Calculated properties

Br2F4SnTl2 (C2/m, no. 12) by DD-RSH-CAM with spin-orbit coupling → computed bandgap difference (lowest direct − fundamental, DD-RSH-CAM) 0.15 eV